Formula  System  Theory  Result
gaseous RhCp(CO)(PH3)  name: carbonyl(cyclopentadienyl)(phosphine)rhodium  ωB97M-V//ωB97X-D3(BJ)  Rh 4d share of the extra electron's orbital in the relaxed anion 38 %; C 2p share of the extra electron's orbital in the relaxed anion 28 %; P 3p share of the extra electron's orbital in the relaxed anion 8 %; P 3s share of the extra electron's orbital in the relaxed anion 6 %; C 2s share of the extra electron's orbital in the relaxed anion 5 %; Rh 5s share of the extra electron's orbital in the relaxed anion 5 %
gaseous RhOI  name: iodooxorhodium  ωB97M-V//ωB97X-D3(BJ)  Rh 4d share of the extra electron's orbital in the relaxed anion 47 %; Rh 5s share of the extra electron's orbital in the relaxed anion 30 %; O 2p share of the extra electron's orbital in the relaxed anion 20 %; root-mean-square radius of the extra electron's orbital in the relaxed anion 1.5 Å
gaseous RhOBr  name: bromooxorhodium  ωB97M-V//ωB97X-D3(BJ)  Rh 4d share of the extra electron's orbital in the relaxed anion 46 %; Rh 5s share of the extra electron's orbital in the relaxed anion 32 %; O 2p share of the extra electron's orbital in the relaxed anion 19 %; root-mean-square radius of the extra electron's orbital in the relaxed anion 1.5 Å